Computed values

crystal; system; theory; remark; result
MoF6 adsorbed on bare bixbyite-structured In2O3(111); molecular adsorption, coverage 0.56 nm⁻²; r²SCAN+rVV10; "partly dissociated, with a bond stretched by over 18%; at best metastable, as a reacted form is lower in r2SCAN+rVV10; a bond of the surface opens"; "deformation energy of the surface 1.97 eV; adsorbate strain energy (distortion/interaction analysis) 4.29 eV; interaction energy between the deformed adsorbate and the deformed surface -8.39 eV; nonlocal dispersion component of E_ads -0.40 eV"
NO/m-HfO2(-111), hydroxylated (terminal OH: 2.3 nm⁻², bridging OH: 2.3 nm⁻², H2O: 2.3 nm⁻²); molecular adsorption, coverage 0.76 nm⁻²; RPBE-D3//r²SCAN+rVV10; not checked against measurements; adsorption energy, negative when adsorption is favourable -0.33 eV